Computed values

HSE06 (relaxed in HSE06) + transition-state theory with r2SCAN prefactors gives an O vacancy in amorphous InGaZnO4 of low density (5.24 g/cm³) (168-atom sample no. 4) (remark: a learned potential made the glass; not checked against measurements) an activation energy of the defect's diffusivity (charge +2, 100 to 400 °C) of 1.68 eV and a log10 of the diffusivity's Arrhenius prefactor in cm²/s (charge +2, 100 to 400 °C) of -2.8. DD-PBE0 + transition-state theory with r2SCAN prefactors gives H interstitial in amorphous In-Ga-Zn-O (In:Ga:Zn = 2:1:1) (171-atom sample no. 5) (remark: a learned potential made the glass; the activation energy is too high, to judge by measurements) an activation energy of the defect's diffusivity (charge +1, 100 to 400 °C) of 1.57 eV and a log10 of the diffusivity's Arrhenius prefactor in cm²/s (charge +1, 100 to 400 °C) of -1.3.